Calculated properties

According to r²SCAN+U, Cu$_{4}$BrCl$_{5}$ (Pmmn) has a mean Bader charge (Cu) of 0.81 e, a mean Bader charge (Br) of -0.48 e and a mean Bader charge (Cl) of -0.56 e.